Calculations on Cu1 Mg1 O6 Se2 [C2/m] with r²SCAN yield a 44 component of the elastic stiffness tensor in Voigt notation of 38.9 GPa, a 55 component of the elastic stiffness tensor in Voigt notation of 26.5 GPa, a 66 component of the elastic stiffness tensor in Voigt notation of 22.4 GPa, a 15 component of the elastic stiffness tensor in Voigt notation of 6.8 GPa, a 25 component of the elastic stiffness tensor in Voigt notation of 8.4 GPa and a 35 component of the elastic stiffness tensor in Voigt notation of 16.2 GPa. With r2SCAN+U+rVV10, we obtain for Ag1 Cl6 Co2 Tl1 [C2/c] a band center ε_3d − E_VBM of occupied Co states of -3.75 eV, a Cl 3p PDOS per atom integrated over occupied states of 5.6 and a band center ε_3p − E_VBM of occupied Cl states of -2.88 eV. Calculations on Ge1 La4 Sb1 Te2 [P2/m] with r2SCAN+rVV10 yield an unscreened Drude plasma frequency ħω_p of 3.06 eV, a minimum Drude plasma frequency over polarization directions of 3.00 eV, a position of the lowest plasmon resonance of 0.84 eV, a width of the transparent region above the plasmon frequency of 0.11 eV, a solar absorptance at zero transmittance of 65 % and a fraction of daylight transmitted by a 10-nm-thick film of 46 %. Calculations on Ba3ZnPtO6 [R-3c] with r²SCAN yield a bulk modulus divided by modulus of rigidity of 2.78, a longitudinal acoustic velocity of 4.67 km/s, a transverse acoustic velocity of 2.30 km/s, an average sound velocity of 2.59 km/s, a Debye characteristic temperature of 309 K and a theoretical minimum κ_L of 0.83 W/(m·K). Calculations on Ga3 Ir1 Ni2 Ti3 [P-62m] with r²SCAN yield a mean Ti spin magnetic moment including the spin polarization it induces of 0.51 μB. With r2SCAN+rVV10, we obtain for MgCd4Se5 [I-4] an average Bader volume of Mg of 6.8 Å³, an average Bader volume of Cd of 22.1 Å³ and an average Bader volume of Se of 36.7 Å³. With r2SCAN+U, we obtain for Ca5 Fe1 O6 [C2/m] an E_hull of 34 meV/atom and a crystallographic density D_x of 3.71 g cm⁻³. Calculations on HgSnTeO6 [P-31c] with r²SCAN yield a main component V_zz of the EFG tensor at Sn of 8.20 ×10²¹ V/m², a Sn quadrupolar asymmetry parameter η_Q of 0.00, a main component V_zz of the EFG tensor at Te of 4.39 ×10²¹ V/m², a Te quadrupolar asymmetry parameter η_Q of 0.00, a main component V_zz of the EFG tensor at O of -11.0 ×10²¹ V/m² and an O quadrupolar asymmetry parameter η_Q of 0.82.